Calculated properties

DFT (r2SCAN) run on CaCu2Al3 (space group P6/mmm) finished: unscreened intraband plasma energy = 5.53 eV, lowest volume plasmon energy Ep = 14.65 eV, Q_LSP (−ε′/ε″) at 633 nm = 0.29, solar absorptivity of the opaque material = 36 %, T_lum (film thickness 10 nm) = 19 %, hyperbolic window width = 0.00 eV
DFT (r2SCAN) run on Mg2Pd2Zn3 (space group C2/m) finished: unscreened intraband plasma energy = 7.23 eV, minimum principal-axis bare plasma energy ħω_p,min = 6.52 eV, lowest volume plasmon energy Ep = 11.43 eV, Q_LSP (−ε′/ε″) at 633 nm = 1.9, solar absorptivity of the opaque material = 21 %, T_lum (film thickness 10 nm) = 39 %
DFT (r2SCAN) run on HfTaCu2Si4 (space group P4mm) finished: unscreened intraband plasma energy = 3.30 eV, minimum principal-axis bare plasma energy ħω_p,min = 1.72 eV, lowest volume plasmon energy Ep = 19.29 eV, solar absorptivity of the opaque material = 45 %, T_lum (film thickness 10 nm) = 18 %, hyperbolic window width = 0.09 eV
DFT (r2SCAN) run on ZrPdPtAl (space group F-43m) finished: unscreened intraband plasma energy = 4.68 eV, lowest volume plasmon energy Ep = 15.35 eV, solar absorptivity of the opaque material = 45 %, T_lum (film thickness 10 nm) = 39 %, mean imaginary part of the interband dielectric function from 800 to 2500 nm = 33